Simulation summary

We ran DFT-r2SCAN on Co3Ni4Cu3 (P3m1) ((0001) in-plane biaxial strain of -1%) and found that its magnetization M is 0.80 μB/atom. When ordered W0.5Mo1.5N (Imm2) ((001) in-plane biaxial strain of +1.5%) is calculated with PET-OMat-S (machine-learned potential), the volume per atom is 12.4 Å^3/atom.